Simulation summary

Compound & System & Method & Remark & Molecular adsorption energy (negative if bound) [eV] \\
\hline
non-crystalline SiO$_2$ with 4.1 surface OH groups per square nanometer & tricarbonyl(cycloheptatriene)molybdenum adsorbed on a full inhibitor layer of trimethoxy(propyl)silane (bound by Si(nPr)(OMe)3 + H* → SiC5H13O2* + CH4O; 2.8 per nm²), 1.45 nm² cell & ωB97M-V//r2SCAN+rVV10 & not checked against measurements; one patch of a glass that a learned potential made; the slab has a lower form & -0.65 \\
bare tungsten(110) & (cyclopentadienyl)trimethoxohafnium adsorbed on a full inhibitor layer of butanethiol (bound by BuSH → C4H9* + S* + ½ H2; 2.7 per nm²), less one molecule per cell,, 1.48 nm² cell & rev-vdW-DF2//r2SCAN+rVV10 & not checked against measurements & -0.89 \\